DFT results

Compound & Symmetry & Case & Method & Remark & Result \\
\hline
initially unmodified, bare monoclinic ZrO2(-111) in which 6.8 O per square nanometre have each given way to 2 Cl & - & cell area 1.33 nm² & HSE06//r2SCAN+rVV10 & a rebuilt layer, which a real surface needn't reach & highest occupied level of the slab (relative to vacuum) -8.60 eV; lowest unoccupied level of the slab (relative to vacuum) -4.21 eV \\
Ru & #225 & zirconium replacing ruthenium at the intrinsic stacking fault on the (111) plane & r2SCAN (VASP) & - & Bader charge of Zr (on the site nearest the fault plane) 1.5 e; shortest Zr-Ru distance (on the site nearest the fault plane) 2.711 Å; displacement of Zr off its site (on the site nearest the fault plane) 0.04 Å; Bader charge of Zr (far from the fault) 1.6 e; shortest Zr-Ru distance (far from the fault) 2.754 Å; displacement of Zr off its site (far from the fault) 0.00 Å \\
amorphous HfO2 with 6.7 OH per nm² & - & full inhibitor layer of benzaldehyde (bound by benzaldehyde → benzaldehyde*), 1.19 nm² cell, 0.8 molecules per nm² & transition-state theory on optB88-vdW//r2SCAN+rVV10 & r2SCAN+rVV10 missed its lab check on layers' densities and losses; one more molecule would fit; one patch of a glass that a learned potential made; this layer may not form & log10 of the rate constant of molecular desorption in s⁻¹ (150 °C) 3.1; log10 of the rate constant of molecular desorption in s⁻¹ (250 °C) 6.0; log10 of the rate constant of molecular desorption in s⁻¹ (350 °C) 7.9; log10 of the rate constant of molecular desorption in s⁻¹ (450 °C) 9.2 \\
Rh(Me-amd)(CO) adsorbed on Al/Rh-terminated RhAl(110) & - & Me-amd: N,N'-dimethylacetamidinate & optB88-vdW//rev-vdW-DF2 & the same calculation in rev-vdW-DF2 missed its lab check & formation energy (against Rh(s), CH4(g), NH3(g), H2O(g) and H2(g)) 4.31 eV \\
clean Si(111)-2×2 with adatoms & - & band of the Si-H stretch of SiH bonded to four Si (one mode per cell) at the reacting site after the step BH3(g) → BH2* + H* (at an adatom and the nearest rest atom (bare Si and bare Si)), 1.5 nm² cell & rev-vdW-DF2 & the product may have lower forms & mean length of the stretching bonds 1.510 Å \\
AlH(CH3)2Cl* + TaCl4* → Ta(CH3)Cl4* + AlH(CH3)Cl* step on the (110) surface of Al3Ta with Al termination & - & - & harmonic transition-state theory on r2SCAN+rVV10//rev-vdW-DF2 & the same calculation in rev-vdW-DF2 missed its lab check on barriers; the saddle is only one stage's, and another may be higher; the barrier may be too low, as DFT didn't follow the whole path; DFT didn't follow the whole path & log10 of the backward rate constant in s⁻¹ (300 °C, per site at unit coverages) -1.7 \\
amorphous WO3 with 4.1 OH per nm² (a model of tungsten's native oxide) & - & MoO2Br2 adsorbed, 1.46 nm² cell & transition-state theory on r2SCAN+rVV10 & not checked against measurements; one patch of a glass that a learned potential made & Arrhenius activation energy of molecular desorption (250 °C) 0.67 eV; log10 of the prefactor of molecular desorption in s⁻¹ (250 °C) 17.3; log10 of the rate constant of molecular desorption in s⁻¹ (150 °C) 9.2; log10 of the rate constant of molecular desorption in s⁻¹ (250 °C) 10.8; log10 of the rate constant of molecular desorption in s⁻¹ (350 °C) 11.8; log10 of the rate constant of molecular desorption in s⁻¹ (450 °C) 12.5 \\
H⁻ production by DEA to gas-phase NSi2H6 with SiH3NSiH2 as the neutral fragment & - & parent molecule: disilylaminyl radical & CCSD(T)//ωB97X-D3(BJ) & not checked against measurements & thermochemical threshold energy at 0 K 0.94 eV \\
V_O defect in the interface region of a-HfO2 on a-Al2O3 & - & 4.1 Å inside amorphous HfO2 from interface 2, site with 3 bonds to Hf, E_F set at E_V of amorphous HfO2, exchange with O2 molecules & HISS & one site in one model; not checked against measurements & formation energy (charge +1) 1.19 eV; formation energy (charge 0) 6.70 eV \\
initially clean rutile TiO2(110) with 7.8 adsorbed HCl molecules per nm² & - & cell area 1.15 nm² & r2SCAN+rVV10 & a rebuilt layer, which a real surface needn't reach; from a provisional projection; sensitive to the slab's thickness & mean Cl-Ti ICOHP (added Cl bonded to 1 Ti) -4.08 eV; mean Cl-Ti bond order ICOBI (added Cl bonded to 1 Ti) 0.82 \\
gaseous CuI & - & p = 10 Pa, p(N2) = 100 Pa & ωB97M-V//PBE0-D3(BJ) & not checked against measurements; unsure, as CCSD(T) disagrees & log10 of the equilibrium fraction of formula units that are monomers (100 °C) -15.4; log10 of the equilibrium fraction of formula units that are monomers (200 °C) -10.5; log10 of the equilibrium fraction of formula units that are monomers (300 °C) -7.3; log10 of the equilibrium fraction of formula units that are monomers (400 °C) -5.0 \\
interstitial O atom in the subsurface layers of the Co/Si-terminated CoSi(100) slab & - & O coverage of 1.3 atoms/nm², most favorable site 2.15 to 4.3 Å beneath the surface & rev-vdW-DF2 & this method missed its lab check on pure metals & energy relative to O on the surface 3.32 eV \\
bare TiN(100) & - & ordered monolayer of the thiol C18H38S (R-SH → RS* + ½ H2, R = octadecyl), 3.2 molecules per nm², 2 per cell & optB88-vdW on rev-vdW-DF2 geometries & this kind of calculation missed its lab check; such changes were mostly too negative; noisy by about 0.05 eV & change in work function on coating 0.69 eV \\
a free-standing (-111) film of 5 cation layers cut from monoclinic (P21/c) Hf0.5Zr0.5O2 & - & Hf and Zr in alternate planes, 1×2 cell, bare & r2SCAN+rVV10 & this method missed its lab check & change from the bulk in the spacing between cation layers 1 and 2 (counted from the surface, mean of both faces) 0.5 %; change from the bulk in the spacing between cation layers 2 and 3 (counted from the surface, mean of both faces) 0.2 % \\
polar orthorhombic (Pca21) HfO2 with Sc on 3.12% of the cation sites and Nb on 3.12% of the cation sites & - & stress-free, one quasi-random Hf30ScNbO64 cell, single domain, axis 1 the long one and 3 along the polarization as counted from fluorite & HSE & not checked against measurements & piezoelectric constant e33 -1.31 C/m²; piezoelectric constant e31 -2.03 C/m²; piezoelectric constant e32 -1.47 C/m²; piezoelectric constant e15 -0.34 C/m²; piezoelectric constant e24 0.56 C/m² \\
ditantalum nitride & No. 162 & substitutional Ag on the N site, most stable of the symmetry-inequivalent sites, chemical-potential limits from the pure elements or the onset of spontaneous vacancies, other compounds neglected & optB86b-vdW on r2SCAN geometries & not checked against measurements & solution energy (Ta-rich, Ag from bulk Ag) 6.41 eV; solution energy (N-rich, Ag from bulk Ag) 9.51 eV \\
polar orthorhombic (Pca21) HfO2 with Al on 18.8% of the cation sites and compensating vacancies on 4.69% of the O sites & - & stress-free, one quasi-random Hf26Al6O61 cell & r2SCAN+rVV10 & the polar phase is strongly distorted & mean Bader charge of Al 2.59 e; mean Bader charge of Hf 2.72 e; mean Bader charge of O -1.41 e \\
gas-phase ion-pair formation e⁻ + CuCl(PMe3) → Cu(PMe3)⁺ + Cl⁻ + e⁻ & - & - & B2GP-PLYP-D3(BJ)//ωB97X-D3(BJ) & not checked against measurements & thermochemical threshold energy at 0 K 6.77 eV \\
otherwise adsorbate-free GaN(11-20) surface & - & reaction CH3* → CH2* + H* (decomposition of an adsorbed fragment; the group's H moves to a surface N atom that is three or more bonds from its site, and its C atom bonds to a surface Ga atom that is two bonds from its site) at two bonded surface atoms (Ga-CH3 and N-H), surface supercell of 1.14 nm² & RPBE//r2SCAN+rVV10 & not checked against measurements & reaction energy 1.57 eV; reaction energy (to the product, at the best site found) 0.56 eV \\
aqueous species SiO2(OH)2²⁻ & - & tetrahedral, S = 0 & B3LYP-D4/C-PCM with no outer waters & - & shortest bond length from Si to oxo 1.593 Å; longest bond length from Si to oxo 1.598 Å; bond length from Si to hydroxide 1.719 Å \\
reaction Al(Me-amd)Cl2* → AlCl2* + Me-amd* on Al-terminated θ-CuAl2(001) & - & Me-amd: N,N'-dimethylacetamidinate & rev-vdW-DF2 & this method puts whole depositions too far uphill & reaction energy (each species adsorbed separately) 0.20 eV \\
amorphous InGaZnO4 surface bearing 6.9 OH groups per nm² & - & reaction [C6H6N]* + MoO2Cl2 → Cl* + [C6H6N]MoO2Cl at a full inhibitor layer of aniline (bound by aniline + OH* → C6H6N* + H2O; 4.3 per nm²), less one molecule per cell,, surface cell area 1.16 nm², p = 10 Pa & transition-state theory on HSE06-D3(BJ)//r2SCAN+rVV10 & not checked against measurements; in the adsorbed product the ligand only bridges to the surface; one patch of a glass that a learned potential made; the slab has a lower form; with estimated vibrations & Arrhenius activation energy of desorption of the gaseous product (400 °C) 1.34 eV; log10 of the rate constant of desorption of the gaseous product in s⁻¹ (400 °C) 7.9 \\
a 4-atom Cu cluster on Si0.5Ge0.5(100)-(2×1), with one H on each dimer atom & - & unreacted with the surface & HSE06+D3(BJ)//r2SCAN+rVV10 & the same calculation in r2SCAN+rVV10 missed its lab check; an atom lies within the surface; rests on an intact structure that is metastable against reacting with the surface; the flat form isn't level & energy of the heaped or upright form less the flat-lying form 0.18 eV \\
wurtzite AlN doped with 16.7% Y on the cation sites & - & (0001) growth plane, +2% biaxial strain, disorder represented by a single quasi-random Al40Y8N48 supercell & HSE06 on r2SCAN+rVV10 geometries & this method missed its lab check & calculated band gap (counting any defect levels) 4.45 eV \\